DFT results

Calculations on the band of the O-H stretch of hydrogen-bonded OH bonded to Si (one mode per cell) at the reacting site before the step O-HfCl3* + H2Se → O-HfCl2(SeH)* + HCl (earlier: HfCl4 binds at O-H and loses Cl as HCl) on α-cristobalite SiO2(101) slab bearing 4.9 single silanols (≡Si-OH) per square nanometer of surface (in-plane cell area of 1.6 nm²) with r²SCAN+rVV10 (remark: such values missed their lab check in r2SCAN+rVV10) yield a harmonic vibrational wavenumber ν̃ of 3634 cm^-1 and a harmonic frequency with H replaced by D of 2647 cm^-1.